{"formula": "Ca3Sc4O8", "sg": "R-3m, no. 166", "xc": "DFT (r2SCAN)", "incompressibility [GPa]": 141}
{"formula": "Zn3In8Sn3N14", "sg": "P21, no. 4", "xc": "Meep, on r²SCAN+rVV10 with the gap of HSE06", "polarization extinction ratio (PER) of the wire grid at 193 nm [dB]": 50.8, "wire-grid polarizer transmittance at 193 nm [%]": 27}
{"formula": "AuCu3-type YSn3", "case": "(211) surface plane", "xc": "DFT (r2SCAN)", "surface energy γ [J/m²]": 0.5}
{"formula": "CaNb2O6", "sg": "P-3", "xc": "DFT (r2SCAN)", "energy relative to competing phases [meV atom⁻¹]": 36}